Calculated properties

1. C15 Al₂Ca (Fd3̄m): hybrid DFT (HSE06) (remark: not checked against measurements) ballistic conductance per unit area across the (001) plane 0.662 ×10¹⁵ S/m², ballistic conductance per unit area across the (110) plane 0.658 ×10¹⁵ S/m², ballistic conductance per unit area across the (111) plane 0.611 ×10¹⁵ S/m², orientation-averaged ballistic conductance per unit area 0.655 ×10¹⁵ S/m²
2. a free-standing (100) film of 4 cation layers cut from polar orthorhombic (Pca21) ZrO2, polar axis c, bare: HSE06 on r2SCAN+rVV10 geometries (remark: not checked against measurements) ΔE_bulk of the parent phase relative to the m-phase (P21/c) 62.7 meV per cation
3. Mn_Sc substitution at the Σ5 (210)[001] STGB in Cu3Au-type Al₃Sc, number of solute atoms per unit GB area = 2.68 nm⁻²: DFT (r2SCAN) min. Mn-Al interatomic distance, d_min 2.67 Å, grain boundary expansion relative to the clean boundary, measured along the boundary normal -0.03 Å, manganese solute magnetic moment 3.41 μB
4. gaseous [Hf(SMe)4]2: PBE0-D3(BJ) shortest Hf-S distance, centre to ligand 2.399 Å, longest Hf–S distance from central atom to ligand 2.801 Å, intrinsic atomic orbital charge on the central Hf 0.90 e, Q_Bader of the central Hf 2.20 e, d(M···M), M = central atom 3.489 Å
5. NiCp adsorbed on Ni/Si-terminated NiSi(111): optB88-vdW//rev-vdW-DF2 (remark: the same calculation in rev-vdW-DF2 missed its lab check) formation energy referenced to solid Ni and gas-phase CH₄ and H₂ 4.07 eV
6. freestanding HfO₂ membrane with (001) faces and 6 cation layers, derived from the monoclinic P21/c polymorph, adsorbate density 1 HCl/26 Å² on each face: PBEsol on r2SCAN+rVV10 geometries (remark: not checked against measurements) surface formation energy (mean of both faces, relative to the crystal and free HCl at 0 K) 0.50 J m-2, energy above the monoclinic bulk (space group P21/c), with HCl referenced to the free molecule at 0 K 138.0 meV per cation, ΔE_ads per HCl vs. the bare slab (exothermic if negative) -1.968 eV
7. amorphous Al2O3 between TiN(001) electrodes with 5.2 more O per nm², Ti atom (bonded to 6 O at 1.89 to 2.21 Å and 1 N at 2.16 Å; bonded to the added O; 2.0 Å into the amorphous Al2O3 from the electrode's outer plane) at interstitial O (2.1 Å into the amorphous Al2O3 from the electrode's outer plane) in a stack: DFT (r2SCAN) (remark: one small model of the interface; the stack has a lower, rebuilt form; includes a wider rearrangement of the stack; atoms move off their sites) net atomic charge of Ti from Bader analysis of the ground state 2.26 e, electron gain on the core-hole atom in bands within about 1 eV of the Fermi level 1.11
8. amorphous mixed oxide of indium, gallium and zinc in the atomic proportions 3:1:1, O atom (bonded to 3 In and 1 Zn; 3.63 Å from the defect) at interstitial H (charge -1; as a hydroxyl; nearest metals In at 2.5 Å, Zn at 2.7 Å, In at 2.7 Å, In at 2.8 Å and Zn at 3.1 Å): DFT (r2SCAN) (remark: such values missed their lab check; a learned potential made the glass; it may ionize in a larger cell; metals trap two of the electrons, and in HSE06 such forms are almost never as stable as charge +1) nuclear quadrupole coupling constant C_Q of ¹⁷O 1.90 MHz, quadrupolar asymmetry parameter ηQ 0.45
9. gaseous ZnMe(NMe2), name: (dimethylamido)(methyl)zinc: PBE0-D3(BJ)//ωB97X-D3(BJ) (remark: not checked against measurements; the ion is at best metastable) adiabatic EA -0.23 eV, anion vertical detachment energy 0.64 eV
10. Pca21-phase ZrO₂ doped with 6.25% Al and 3.12% Ce (cation-site basis) and containing 1.56% compensating O vacancies (O-site basis), at zero stress, single quasirandom Zr₂₉Al₂CeO₆₃ supercell without domain walls, tensor axes: 1 long axis, 3 along P (P = 0 in fluorite): DFT (LDA) (remark: not checked against measurements) C44 77 GPa, C55 66 GPa, C66 106 GPa
11. NiCl₂ bulk phase (R-3m), etch reaction NiCl2(s) + H2O(g) → NiCl(OH)(g) + HCl(g): HSE06-D3(BJ)//r2SCAN+rVV10 (remark: only r2SCAN+rVV10 has a lab check's verdict) overall reaction energy per removed atom 3.41 eV
12. zinc-blende gallium monophosphide, vanadium on the Ga site, charge state 0, 2 unpaired spins, defect concentration 1e20 cm⁻³, at 300 K in the relaxation time approximation: r2SCAN + T-matrix and Boltzmann transport (remark: this method missed its lab check; leaves out scattering by the defect's spin or reorientation) phonon frequency at 50% cumulative lattice thermal conductivity 1.9 THz, phonon mean free path at 50% cumulative thermal conductivity 570 nm
13. 2×1-reconstructed Si(100) slab with both atoms of every dimer singly Cl-terminated, C atom (in CH3; bonded to 3 H, and to Si of the surface) of reacted AlMe2(OiPr) (split into C4H10AlClO (with Cl from the slab, with no bond to the surface) and CH3 (on Si)), adsorbate coverage of 0.85 per nm²: r2SCAN+rVV10 (remark: other products may be lower) carbon–hydrogen bond length 1.09 Å, d(C–Si_surf) 1.88 Å, perpendicular height above the outermost heavy atom of the adsorbate-free substrate -0.1 Å
14. pristine surface of amorphous InGaZnO₄, surface Zn atom (bonded to 3 O, and to N of the adsorbate; 1.6 Å below the adsorbate-free surface's top heavy atom) beside intact adsorbed Sn(NMe2)4, adsorbate coverage of 0.86 per nm²: HSE06 ΔSCF on r2SCAN+rVV10 geometries (remark: its lab check passed, but had no case like this; one small patch, and a learned potential made the glass; its calibration, in a metal, may not carry over) Zn 2p3/2 BE (vs. E_vac of the adsorbate-free surface, one-point calibration to experiment) 1027.63 eV
15. MoH/Mo(111): RPBE//rev-vdW-DF2 (remark: the same calculation in rev-vdW-DF2 missed its lab check) reaction energy for formation from Mo(s) and H₂(g) -0.38 eV
16. splitting of the silicon model compound SiH₂(SiH₃)-SiH₃ at the Si-Si bond by the F⁻ anion in water, 1 further explicit water, etchant at 1 mol/L, associative path: LC-ωPBE-D3(BJ)/SMD//B3LYP-D4 (remark: this method missed its lab check; with so few waters the separated reactants lie too high, so the etchant seems too reactive) free energy of the pre-reaction complex with respect to the isolated reactants at 25 °C 25.0 kJ mol⁻¹, ΔG‡(TS1) vs. separated reactants (Si–F formation, 25 °C) 33.0 kJ mol⁻¹, free-energy difference at 25 °C (first intermediate, an adduct, minus separated reactants) 23.1 kJ mol⁻¹, Gibbs energy change from the separated reactants to transition state 2 (Si–Si bond scission) at 25 °C 77.4 kJ mol⁻¹, Gibbs free energy change at 25 °C from the separated reactants to the second intermediate, with the bond broken and a new group bonded to the central atom 74.4 kJ mol⁻¹, Gibbs free energy of intermediate 3 (bond cleaved, new group on the central atom) relative to the separated reactants at 25 °C 77.4 kJ mol⁻¹
17. amorphous In-Ga-Zn oxide (In:Ga:Zn = 1:1:4), O atom (bonded to 4 Zn; 3.87 Å from the defect) at interstitial H (charge -1; as H on metal; nearest metals Ga at 1.6 Å, Zn at 2.6 Å, Zn at 2.9 Å, Zn at 3.0 Å and Zn at 3.0 Å): DFT (r2SCAN) (remark: such values missed their lab check; a learned potential made the glass; usually not the lowest form at this charge) nuclear quadrupole coupling constant C_Q of ¹⁷O 3.90 MHz, quadrupolar asymmetry parameter ηQ 0.69
18. one added water molecule (whole or as two hydroxyls) in amorphous In-Ga oxide (In:Ga = 1:5), at a site beside a void where it rests at charge 0 as two hydroxyls, with O bonded to Ga at 1.92 Å, Ga at 2.02 Å, and O bonded to In at 2.18 Å, In at 2.21 Å: DFT (r2SCAN) (remark: a learned potential made the glass; not checked against measurements, and a related check on crystals missed; one site in one model) E(2 OH) − E(intact molecule) -0.91 eV
19. SiO₂(101) (α-cristobalite, single SiOH: 4.9 nm⁻²), C atom (in a molecule with no bond to the surface; bonded to 3 H and C; one of 2 alike) of intact adsorbed 3-hexyne, adsorbate coverage of 0.61 per nm²: r2SCAN on r2SCAN+rVV10 geometries Bader atomic charge q(C) in the electronic ground state 0.01 e, Q_Bader of C (final state, incl. core-hole charge) -1.09 e, adsorbate's uptake of Bader electrons in response to core ionisation (overstates the charge transfer) 0.04, spread of initial-state C 1s binding-energy shifts over like sites (maximum minus minimum) 0.21 eV
20. an O vacancy with added 2 H near the interface of amorphous Al2O3 on amorphous InGaZn4O7, 0.4 Å into the amorphous Al2O3 from interface 2: HISS (remark: one site in one model; one charge is only metastable; includes a wider rearrangement of the stack; the same calculation in HSE06 missed its lab check) +2/+1 trap level above the valence band edge of amorphous InGaZn₄O₇ 5.11 eV, +2/0 trap level above the valence band edge of amorphous InGaZn₄O₇ 3.56 eV
21. Ta(CH₃)₃Cl₂ + Si₂H₆ → TaH(CH₃)₃Cl + SiH₃SiH₂Cl TS (ligand exchange, gas phase), on the singlet surface: ωB97X-D3(BJ) length of the forming Si–Cl bond 2.34 Å, Mayer bond index for the forming Si-Cl bond 0.62
22. polar orthorhombic (Pca21) Hf0.5Zr0.5O2 with Sr on 3.12% of the cation sites and compensating vacancies on 1.56% of the O sites, stress-free, one quasi-random Zr16Hf15SrO63 cell: r2SCAN+rVV10 mean static k value at fixed strain 23.1, εaa(0) at fixed strain, a being the long axis 20.3, strain-clamped static dielectric constant εbb 24.3, static dielectric tensor component ε33 at fixed strain, with 3 along the polar axis c 24.8
23. the gas-phase dissociative electron attachment e⁻ + BCl(OtBu) → BCl⁻ + OtBu: CCSD(T)//ωB97X-D3(BJ) (remark: not checked against measurements) reaction threshold energy from thermochemistry at 0 K 4.25 eV
24. hydrogenated amorphous carbon (a-C:H) with 36% H (modelled as C96H54), reaction C=C + H2O → C(OH)-CH of one molecule with one C=C bond, at one 1.34 Å bond picked as typical, with the attacked C bonded to 1 H and 2 C, and the double bond's other C to 1 H and 2 C at angles of 119° and 121° to the bond: transition-state theory on r2SCAN+rVV10 (remark: not checked against measurements; the glass is a bond-switching model; may be several orders of magnitude too high; no tunnelling or back reaction) intrinsic rate constant at 25 °C with the molecule in place at the bond (log10 of the value in s⁻¹) -28.1, log10(r/s⁻¹) for the per-bond rate r at 25 °C and an equilibrium gas pressure of 1 bar -37.6
25. the aqueous oxidation of the Si-Si bond of SiH3-SiH3 (a cluster model of silicon) by H2O2 with HF, 3 further explicit waters, etchant at 1 mol/L, its parts already together, one-step oxidation: PBE0-D3(BJ)/SMD//B3LYP-D4 (remark: this method missed its lab check) free energy of the pre-reaction complex with respect to the isolated reactants at 25 °C 26.2 kJ mol⁻¹, Gibbs energy of the transition state relative to the separated reactants (2 Si-O bonds form, Si-Si breaks, O-O breaks and 4 H transfers, 25 °C) 117.1 kJ/mol, ΔG of the product complex vs. separated reactants (25 °C) -459.3 kJ mol⁻¹
26. O-terminated TiN(111) (1 ML of O on the sites of the next N layer, with H on one third of the O atoms), surface Ti atom (bonded to 3 O, and to O and C of the adsorbate; 0.7 Å above the adsorbate-free surface's top heavy atom) beside intact adsorbed benzaldehyde, adsorbate coverage of 1.08 per nm²: RPBE ΔSCF on r2SCAN+rVV10 geometries (remark: its lab check passed, but had no case like this; an idealized termination; its calibration, in a metal, may not carry over; a bond of the surface opens) Ti 2p3/2 XPS peak position on a Fermi-referenced binding-energy scale calibrated with one measured line 455.34 eV
27. gas-phase reaction Si(NMe2)3(OSiH3) → Si(NMe2)3 + OSiH3: r2SCAN-D4//PBE0-D3(BJ) (remark: not checked against measurements) bond dissociation enthalpy at 298 K 548.1 kJ mol⁻¹
28. AlN (wurtzite), B content 8.33% and La content 8.33% of cation sites, single-domain, fully relaxed Al₄₀B₄La₄N₄₈ supercell, one special quasi-random structure: DFT (r2SCAN) (remark: not checked against measurements) C11 305 GPa, C12 118 GPa, C13 115 GPa, C33 322 GPa, C44 95 GPa
29. the aqueous cleavage of the Al-N bond of [Al(OH)3-NH2]⁻ (a cluster model of AlN in an alkali) by HF, 3 further explicit waters, etchant at 1 mol/L, a path on which the metal first binds the new group: ωB97M-V/SMD//B3LYP-D4 (remark: this method missed its lab check; the change with temperature is unreliable; the metal has fewer neighbors than in many solids, so may react far more easily than its film; the metal may hold too few waters; ωB97M-V's barriers on metals are below measured ones) overall free-energy barrier ΔG‡ (80 °C, largest climb from the reactants or any earlier minimum) 10.7 kJ mol⁻¹, decadic logarithm of the Eyring–Polanyi rate per bond in s⁻¹ at 80 °C with etchant at 1 mol dm⁻³ 11.3
30. gaseous As(OEt)2⁻, singlet, anion of: diethoxoarsenic: ωB97X-D3(BJ) center–ligand internuclear distance R(As–O) 1.865 Å, θ(O–As–O) 99 degrees
31. cyclo[CCHCHCHCHCH] adsorbed on Si-terminated C49-TiSi2(021) (axes a < c < b): rev-vdW-DF2 total net Bader charge summed over the adsorbate atoms -0.71 e, adsorption-induced work function change at a coverage of one adsorbate per 1.36 nm² -0.54 eV, wavenumber of the stiffest harmonic adsorbate mode 3097 1/cm
32. elemental ruthenium (P6₃/mmc), hop of a single V impurity into an adjacent Ru vacancy, jump distance 2.7 Å, fractional displacement (1, 1, 0): RPBE + a wind-force scattering model (remark: the same calculation in r2SCAN missed its lab check; its sign is often wrong in transition metals) electron-wind coefficient K = Z*_wind ρ for current along the jump (negative for a push along the electron flow) 135 micro-ohm cm